Calculations on Ba$_{2}$Ni$_{2}$TeIO$_{12}$ (P312) with r2SCAN+U yield a crystallographic density D$_{x}$ of 5.34 g/cm3 and a ΔE vs. competing phases of 10 meV atom⁻¹.

With r2SCAN+U, we obtain for ZnFeInO$_{4}$ (R3m) a crystallographic density D$_{x}$ of 6.00 g/cm3 and a ΔE vs. competing phases of 10 meV atom⁻¹.

With r2SCAN+rVV10, we obtain for RhVTe$_{2}$ (P2$_{1}$/m) a crystallographic density D$_{x}$ of 8.12 g/cm3, a ΔE vs. competing phases of 150 meV atom⁻¹, a cohesive energy of 4.33 eV/atom and a N(E$_{F}$) of 0.66 per eV per atom.

Calculations on GeMoO$_{5}$ (P4/nmm) with r2SCAN+rVV10 yield a crystallographic density D$_{x}$ of 4.62 g/cm3, a ΔE vs. competing phases of 130 meV atom⁻¹ and a cohesive energy of 5.35 eV/atom.